Calculated properties

compound, space group, case, functional, remark, result
Ta4N, Pm-3m, -, DFT (PBEsol), -, calculated density 15.95 g/cm^3; average nearest-neighbor distance 2.302 Å; a-axis lattice constant 4.251 Å; mean distance between the Ta site and its first-shell neighbors 2.713 Å
HfTiSbP, P-3m1, P3m1 order with 10% unlike pairs, SevenNet-l3i5 (machine-learned potential), -, atomic volume 19.5 Å3/atom
Sr3CrFeO6, R-3c, -, r2SCAN meta-GGA, -, magnetic moment 0.18 μB per atom
Cd2MnSeTe2, Imm2, under biaxial strain of -3% in the (001) plane, DFT-LDA, doubtful: the gap is so narrow that the bands may be inverted, CBM effective mass 0.03 m_0